Simulation summary

We ran transition-state theory on rev-vdW-DF2//r²SCAN+rVV10 on the reaction O-SiH(OH)2* + H2O → O-Si(OH)3* + H2 (co-reactant's ligand exchange; following O-H* + SiH(NMe2)3 → O-SiH(NMe2)2* + HNMe2 and then O-SiH(NMe2)2* + H2O → O-SiH(NMe2)(OH)* + HNMe2 and then O-SiH(NMe2)(OH)* + H2O → O-SiH(OH)2* + HNMe2; the grafted Si is bonded to one O of the surface) on α-cristobalite SiO2(101) with 4.9 single silanols per nm² (1.63 nm² cell) (remark: r2SCAN+rVV10 missed its lab check on barriers; a higher saddle may lie on the way) and found that its log10 of the reaction rate per free site (s⁻¹) from the gas phase at 1 Torr and 100 °C is -10.6, its log10 of the reaction rate per free site (s⁻¹) from the gas phase at 1 Torr and 200 °C is -8.0, its log10 of the reaction rate per free site (s⁻¹) from the gas phase at 1 Torr and 300 °C is -6.2, its log10 of the reaction rate per free site (s⁻¹) from the gas phase at 1 Torr and 400 °C is -5.0, its decadic logarithm of the unimolecular rate constant (s⁻¹) for reaction of the adsorbed complex at 100 °C is -8.5 and its decadic logarithm of the unimolecular rate constant (s⁻¹) for reaction of the adsorbed complex at 200 °C is -4.0.